Computed values

Within DFT (r2SCAN), Ti$_5$NbIn$_4$ (#123) is found to have a heat of formation of -0.17 eV per atom.